Calculated properties

crystal; symmetry; system; theory; remark; result
Ti2Zr2C3(010) surface; C2/m, #12; 8.1 Å thick; DFT (r2SCAN); -; electronic density of states near the Fermi level (within about 0.2 eV) 0.640 states/eV per atom
CsP2H3O6; P-1, #2; neutral V_O (site 3 of 6), relative to the pure elements, supercell of 24 atoms; MACE-MPA-0 (machine-learned potential); -; formation energy 4.25 eV
Al3Cu2CoZrHf2(110) surface; Amm2, #38; 3.7 Å thick; DFT (r2SCAN); -; VBM depth below vacuum 4.01 eV
Mg2SiO4; Fd-3m; Ir substituting for Si, 1 in 4; GAM; doubtful: it includes the strain energy of another functional's geometry; substitutional energy 9.08 eV